Computed values

[HSE12] MgRh2 [P63/mmc], (10-10) surface, 4.4 Å film (remark: doubtful: it includes the strain energy of another functional's geometry): surface energy = 1.76 J m⁻²
[MACE-MPA-0 (machine-learned potential)] Sr3GeO [Pnma], (001) surface, 7.1 Å film (remark: doubtful: the cell's symmetry or starting geometry may have kept it from a lower structure): surface energy = 0.53 J m⁻²
[PET-OMAD-S (machine-learned potential)] Pb₂CdSeTe₂(110) slab [C2/m], 4.2 Å film: surface energy = 0.29 J m⁻²
[r2SCAN] TaW [P-1], (100) surface, 10.5 Å film: surface energy = 3.38 J m⁻²
[HSE06] ScTi₃In₃ intermetallic [P6₃/m], (10-10) slab, 14.2 Å film (remark: doubtful: it includes the strain energy of another functional's geometry): surface energy = 1.82 J m⁻²
[PET-OMat-S (machine-learned potential)] lead tin sulfide Pb₃Sn₂S₅ [C2/m], (100) slab, 10.6 Å film: surface energy = 0.40 J m⁻²
[HSE06] La5Ir2Zn5 [C2/m], (100) surface, 5.7 Å film (remark: doubtful: it includes the strain energy of another functional's geometry): surface energy = 0.89 J m⁻²
[PBEsol] Ag₂Zn₂TeO₆(010) slab [C2/m], 9.2 Å film: surface energy = 0.60 J m⁻²